First-principles data

## tetragonal Cd4BeTe5 (I-4)
r2SCAN + spin-orbit coupling results
undoped Seebeck coefficient (900 K): -474 μV/K

## C14 Laves phase KAu2
r²SCAN results
rms displacement along one axis at 0 K (K): 0.058 Å
rms displacement along one axis at 0 K (Au): 0.037 Å